compound & space group & system & method & remark & result \\
\hline
F replacing one Ni atom at a depth of 0.7 Å in Ni-terminated δ-Ni₂Si(100) & - & F relaxes to an off-site position, axes chosen so that b < a < c & rev-vdW-DF2 & this method missed its lab check on pure metals & E_seg (vs. equivalent site 3.8 Å deep, negative when this site is preferred) -2.96 eV \\
fluorinated bixbyite In₂O₃(111) with a surface F density of 10.1 × 10¹⁴ cm⁻² & - & surface In atom (bonded to 4 F and 2 O; 1.3 Å below the surface's top heavy atom) & HSE06 ΔSCF on r2SCAN+rVV10 geometries & its lab check passed, but had no case like this; one of several forms of this termination; its calibration, in a metal, may not carry over & In 3d5/2 BE (vs. E_vac, one-point calibration to experiment) 451.82 eV \\
amorphous In-Zn oxide (In:Zn = 1:2) & - & O atom (bonded to 4 Zn at 1.89 to 2.03 Å), defect-free, quenched sample 2 & r2SCAN with semicore states & such values missed their lab check; a learned potential made the glass & nuclear quadrupole coupling constant C_Q of ¹⁷O 1.08 MHz \\
gaseous W(NtBu)2Me2 & - & - & PBE0-D3(BJ) & - & total dipole moment 0.73 D; highest occupied molecular orbital eigenvalue, ε_HOMO -6.74 eV; theoretical E_gap (HOMO-LUMO) 5.53 eV; zero-point correction 850.5 kJ mol⁻¹; standard entropy S° at 298 K 588 J/(mol K); strongest infrared absorption peak, harmonic wavenumber 1306 cm⁻¹ \\
the reaction CH3C(C)CH* + O* → CH2C(C)CH* + OH* on Ru(10-15) & - & - & RPBE//rev-vdW-DF2 & not checked against measurements & ΔE of reaction with adsorbates at infinite separation 0.73 eV \\
amorphous In-Ga-Zn oxide (In:Ga:Zn = 4:1:1) & - & Ga atom (bonded to 4 O; 3.94 Å from the defect) at an O vacancy holding two H (charge +2; as one H on metal and a hydroxyl; the missing O was bonded to 3 In and 1 Ga; nearest metals In at 2.2 Å, In at 2.2 Å, In at 2.3 Å, Ga at 2.4 Å and In at 3.1 Å) & HSE06 on r2SCAN geometries & such values missed their lab check; a learned potential made the glass & ⁷¹Ga quadrupolar coupling constant C_Q 13.4 MHz \\
amorphous In-Zn-O with In:Zn = 1:3 & - & O atom (bonded to 1 In and 3 Zn; 3.54 Å from the defect) at an O vacancy (charge +2; the missing O was bonded to 3 In and 1 Zn; nearest metals In at 2.0 Å, In at 2.2 Å, In at 2.6 Å, Zn at 2.8 Å and Zn at 2.9 Å) & LAK on r2SCAN geometries & such values missed their lab check; a learned potential made the glass; includes a lasting rearrangement of the glass & nuclear quadrupole coupling constant C_Q of ¹⁷O 2.44 MHz \\
gaseous Si(SiH3)⁺ & - & singlet, cation of: (silyl)silicon & ωB97X-D3(BJ) & - & distance between the Si atoms 2.390 Å \\
polar orthorhombic (Pca21) Hf0.5Zr0.5O2 with Te on 12.5% of the cation sites & - & stress-free, one quasi-random Hf14Zr14Te4O64 cell & r2SCAN & - & mean strain-clamped static permittivity, electronic plus ionic 29.3; long-axis (a) static dielectric constant, strain-clamped 32.4; static relative permittivity ε_r along the b axis at constant strain 29.1; static dielectric constant along the polar c axis at fixed strain 26.4 \\
a-InGaZnO (In:Ga:Zn = 2:1:1) & - & O atom (bonded to 2 In and 2 Zn; 2.74 Å from the defect) at an O vacancy holding two H (charge +2; as one H on metal and a hydroxyl; the missing O was bonded to 2 In and 2 Zn; nearest metals Zn at 1.9 Å, In at 2.2 Å, In at 2.2 Å, Zn at 2.6 Å and Zn at 3.5 Å) & HSE06 on r2SCAN geometries & such values missed their lab check; a learned potential made the glass & nuclear quadrupole coupling constant C_Q of ¹⁷O 2.17 MHz \\
(Ca, Si) co-doped layered hexagonal AlN with 8.33% Ca and 8.33% Si on the cation sites, layers held flat & - & zero stress, one Al₄₀Ca₄Si₄N₄₈ special quasirandom structure (SQS) & r2SCAN & not checked against measurements & energy relative to the wurtzite phase 254.9 meV per formula unit \\
wurtzite zinc monoxide & - & Re on the Zn site & r2SCAN & this charge state isn't settled & Re–O nearest-neighbour bond length for charge +2 1.88 Å; Re displacement from the ideal lattice site, charge state +2 0.31 Å \\
β-trisilicon tetranitride & - & Ge on the Si site adjacent to a N-site vacancy, N site with 3 Si ligands, mean bond length 1.73 Å, net spin moment 0 μB when the charge is +1 and 1 μB when it is 0, metastable geometry at charge +1 & r2SCAN & such energies were too low in their lab check & classical (Franck-Condon) emission energy for radiative electron capture at charge +1 2.09 eV; vertical defect-to-conduction-band transition energy, initial charge 0 3.99 eV; vertical emission energy for recombination of a valence band hole with the defect in charge state 0 0.99 eV; vertical photoionisation energy for hole release from charge state +1 2.90 eV \\
ordered Hf₀.₅Zr₀.₅O₂ & Pc, no. 7 & Ti on the Hf site, polar orthorhombic phase, Hf and Zr in alternate (001) planes, charge +1, spin 1/2, about C1 symmetry, nucleus: O with 2 Hf at 2.06 to 2.12 Å and 1 Zr at 2.18 Å, 2.72 Å from the atom with the most spin & PBEsol on HSE06 geometries & a lower, rearranged state exists & isotropic hyperfine parameter a for ¹⁷O -4.50 MHz; oxygen-17 anisotropic hyperfine constant b, defined by A∥ = a + 2b -10.1 MHz; oxygen-17 quadrupole coupling constant (QCC) 0.73 MHz; spin-up minus spin-down electron count in the atom's Voronoi cell 0.064 electrons \\
indium gallium zinc oxide (InGaZnO₄) & P2/m, no. 10 & Al on the Ga site adjacent to Zn on the Ga site, Ga and Zn ordered in rows, charge 0, spin 1/2, about Cs symmetry, nucleus: In with 6 O at 2.15 to 2.23 Å, 4.42 Å from the atom with the most spin, mean of 2 alike & r2SCAN on HSE06 geometries & the sign means little, as η is near 1 & indium-115 quadrupole coupling constant eQV_zz/h 145 MHz \\
ClF adsorbate on the clean (111) surface of copper & - & coverage 1.14 per nm², reacted: split into F (on Cu) and Cl (on Cu), 1 Cl-F bond opened & rev-vdW-DF2 & the same calculation in r2SCAN+rVV10 missed its lab check & reactive adsorption energy E_ads vs. gas-phase adsorbate (more negative = stronger binding) -4.28 eV \\
AlH(CH3O) adsorbed on Al-terminated Al3Ta(110) & - & - & rev-vdW-DF2 & - & Bader charge on the adsorbate (net) -0.29 e; work function change upon adsorption at one adsorbate per 1.4 nm² -0.22 eV; wavenumber of the stiffest harmonic adsorbate mode 3023 cm⁻¹ \\
Au adatom on Al/Au-terminated fluorite AuAl2(110) & - & ideal truncation of the bulk crystal & PBEsol + transition-state theory with r2SCAN vibrations & the same calculation in r2SCAN missed its lab check on pure metals' adatoms; may depend on the cell's size; this ideal face wouldn't be stable in equilibrium & lg D_defect (D in cm²/s, 300 °C, ⊥ [1̄10]) -12.5 \\
O vacancy in a stack of amorphous SiO₂ sandwiched between W(110) electrodes, with an excess of 1.8 O per nm² & - & 1.7 Å from the outermost electrode layer at interface 2, site with 1 Si + 2 W nearest neighbours, areal density 8.8×10¹³ cm⁻² & PBEsol & one site in one model; includes a wider rearrangement of the stack; only its sign was checked against measurements & electron Schottky barrier shift (positive if the effective work function rises) 0.09 eV \\
methylated a-SiO₂ (SiOCH model) with 2.8 Si-CH₃ and 1.4 OH per nm² & - & reaction BuSH → SBu* + H* (by S-H scission, opening one of the surface's Si-O bonds; BuSH = butanethiol), surface cell area 1.45 nm² & optB88-vdW//r2SCAN+rVV10 & r2SCAN+rVV10 missed its lab check on barriers; one patch of a glass that a learned potential made; the slab may have a lower form & E_a from the adsorbed state 1.50 eV; ΔE‡ relative to the separated reactants 0.53 eV \\
gaseous LaCl2(OiPr) & - & name: dichloro(isopropoxo)lanthanum & ωB97M-V//ωB97X-D3(BJ) & - & O 2p contribution to the hole orbital after ionisation without geometry relaxation 61 %; C 2p contribution to the hole orbital after ionisation without geometry relaxation 15 %; Cl 3p contribution to the hole orbital after ionisation without geometry relaxation 9 %; H 1s contribution to the hole orbital after ionisation without geometry relaxation 8 %; RMS radius of the orbital vacated by vertical ionization 1.9 Å \\
4H-carborundum & - & Si-site vacancy adjacent to F in an interstitial position, 4H polytype, charge 0, spin 3/2, on the hexagonal site of Si, about Cs symmetry, nucleus: C with 4 Si at 1.87 to 1.89 Å, 2.86 Å from the atom with the most spin, mean of 2 alike & HSE06 & a state with opposed spins is lower; not HSE06's ground state & smallest-magnitude principal component of the carbon-13 HFC tensor 6.27 MHz; middle principal component of the carbon-13 HFC tensor (ordered by magnitude) 6.32 MHz; principal ¹³C hyperfine coupling constant of largest magnitude 10.8 MHz; core-polarization correction to the ¹³C Fermi-contact hyperfine coupling -1.34 MHz \\
gas-phase dissociation MoMe5 → MoMe4 + CH3 & - & - & r2SCAN-D4//ωB97X-D3(BJ) & not checked against measurements & dissociation energy at 0 K 1.14 eV \\
O-vacancy defect in a-In-Ga-Zn-O of metal composition In:Ga:Zn = 10:1:1 (atomic) & - & mean over samples & HSE06 (relaxed in HSE06) & a learned potential made the glass; not checked against measurements & minimax barrier for long-range diffusion starting at the lowest-energy site, charge state +2 1.30 eV \\
the reaction Rh(C2H4)2(Cp)* + H* → Rh(C2H4)2* + CpH* on Rh(111) precovered with 5.1 H per nm² & - & 1.57 nm² cell & rev-vdW-DF2 & the barrier may be too low, as DFT didn't follow the whole path; DFT didn't follow the whole path & Rh-C bond length in the transition state (breaking bond) 2.14 Å; forming C-H bond distance at the TS 1.45 Å; ν‡ (magnitude of the imaginary frequency, fixed slab) 811 cm⁻¹; q_Bader(ads) at the TS 0.10 e; zero-point vibrational energy correction to the forward reaction barrier -0.02 eV \\
carbon (C) & Fd3̄m, no. 227 & S on a lattice site, N_defect = 1E+20 cm-3, zero defect charge & HSE06 (partly with r2SCAN force constants) + T-matrix and Boltzmann transport & the same calculation in r2SCAN missed its lab check; from a small supercell, whose images affect the defect strongly; the force constants are rough & κ_L at 200 K 924 W/m-K; κ_L at 400 K 440 W/m-K; κ_L at 600 K 389 W/m-K \\
B(OH)⁺ formation from gas-phase BH(OH) (e⁻ + BH(OH) → B(OH)⁺ + H + 2e⁻) & - & - & ωB97M-V//ωB97X-D3(BJ) & not checked against measurements & thermochemical threshold at 0 K 11.95 eV \\
bare Ge(100) surface with buckled (asymmetric) dimers ordered p(2×2) & - & reaction HfCl3* → HfCl2* + Cl* (further dissociation; following HfCl4 → HfCl3* + Cl*; the grafted Hf is bonded to two Ge of the surface), 1.28 nm² supercell & RPBE//r2SCAN+rVV10 & not checked against measurements; other bonds change too & activation energy of the reverse reaction 1.24 eV \\
the gas-phase dissociative ionization e⁻ + Mo(SiH3)F5 → MoF5 + SiH3⁺ + 2 e⁻ & - & - & r2SCAN-D4//ωB97X-D3(BJ) & not checked against measurements & thermochemical threshold at 0 K 9.38 eV \\
monoclinic hafnium(IV) oxide & P2₁/c, no. 14 & B in an interstitial position, charge +3, atom: B with 4 O at 1.43 to 1.52 Å and 3 Hf at 2.36 to 2.56 Å, part of the defect & PBEsol ΔSCF on r2SCAN geometries & such values missed their lab check, which had only other elements & B 1s binding energy minus that of boron substituting for hafnium in charge state -1 1.34 eV \\
an isolated pair of neutral Ga and Tc atoms & - & lowest electronic state found, the interaction energy over the bare nuclei's repulsion & scalar-relativistic r2SCAN & not checked against measurements; r2SCAN's free Tc atom has a configuration that isn't the lowest in CCSD(T) & screening function Φ(R = 1 Å) 0.00736; screening function Φ(R = 1.1 Å) 0.00516; screening function Φ(R = 1.2 Å) 0.00362; screening function Φ(R = 1.3 Å) 0.00252; screening function Φ(R = 1.4 Å) 0.00170; screening function Φ(R = 1.5 Å) 0.00112 \\
Lu₂Pd₂Pb & P4/mbm, no. 127 & r2SCAN-optimized geometry & r2SCAN+SOC + Boltzmann transport with a constant relaxation time & the same calculation in r2SCAN missed its lab check on Hall coefficients for a constant mean free path & weak-field ordinary Hall coefficient at 295 K with the magnetic field along the a axis 1.59 ×10⁻¹⁰ m³/C; R_H (ordinary, B → 0, B ∥ c, T = 295 K, negative if electron-like) -2.49 ×10⁻¹⁰ m³/C; orientationally averaged weak-field ordinary Hall coefficient at 295 K 0.232 ×10⁻¹⁰ m³/C \\